First-principles data

Compound	Symmetry	System	Method	Remark	E_vac − EF [eV]
Y5RuCu4	-	(110)-oriented film, around 7 Å in thickness	DFT-PBEsol	-	3.4
NbMo2Al8	-	(100) film, about 14 Å thick (on the ordered crystal's own axes)	rev-vdW-DF2	-	4.2
NiAsS	Pca21	(100) surface, 5.6 Å film	DFT-PBEsol	-	5.0
Y2TeS	R3m	(11-20) surface, 5.9 Å film	MS-PBEl	-	3.0
Zr3S2Se3Te	-	atomically thin sheet	DFT-PBEsol	-	5.2
Hf4Pd	I4/mmm, tetragonal	(110)-oriented surface, thickness t = 4.5 Å	MVS	-	3.9
Ta2Se3	P21/m, monoclinic	(010)-oriented surface, thickness t = 6.7 Å	hybrid DFT (HSE06)	-	4.8
CaAg2GaS4	I-42m, tetragonal	(100)-oriented surface, thickness t = 16.9 Å	DFT (LDA)	-	6.3
Zr3C2N	-	(10-10)-oriented film, thickness ≈ 8 Å, indexed as {211} in the underlying cubic cell, Si substituted for the outermost C	DFT (LDA)	-	4.5
FeCuO	P4/nmm, tetragonal	atomically thin sheet, layer count 1	MVS	not the ground state	4.3
Pd2Au2Bi	P4/mbm, tetragonal	(100)-oriented surface, thickness t = 14.5 Å	MVS	-	4.6
Be4B	P4/nmm, tetragonal	(100)-oriented surface, thickness t = 8.3 Å	BEEF-vdW	-	5.1
SrAu2AgZn2	P-3m1, trigonal	(10-10)-oriented surface, thickness t = 11.6 Å	DFT (r2SCAN)	-	4.0
Hf3S4Se2	-	Y substituting for Hf in a sheet, 1 in 12	hybrid DFT (HSE06)	doubtful	6.5
Pt4NiCu5	-	(100)-oriented film, ca. 13 Å thick, in the ordered crystal's own setting	MS-B86bl	doubtful	4.8
V3Cr2	I4/mmm	(001) surface, 21.8 Å film	DFT (r2SCAN)	-	4.0
TiWNi2Si2	P21/m	(010) surface, 3.6 Å film	DFT (r2SCAN)	-	4.6
Y2ScGe2	P4/mbm, tetragonal	(100)-oriented surface, thickness t = 14.5 Å	HISS	-	3.1
Ti5InBi2	I4/mcm, tetragonal	(101)-oriented surface, thickness t = 12.0 Å	hybrid DFT (HSE06)	-	4.0
Ba2MoO4	I4/mmm	(001) surface, 13.5 Å film	DFT (r2SCAN)	doubtful: the cell, or its vacuum, may be too small for this result	1.1
Zr6FeCo5	Cmmm	(010) surface, 13.3 Å film	HISS	-	3.9
Y6In5Ga	Cmmm, orthorhombic	(100)-oriented surface, thickness t = 7.8 Å	HSEsol	-	3.8
SrCa5Zn6	Cmmm, orthorhombic	(100)-oriented surface, thickness t = 7.8 Å	r2SCAN+SOC	-	3.1
YCo2Ga2	I4/mmm, tetragonal	(100)-oriented surface, thickness t = 6.0 Å	HSEsol	-	4.0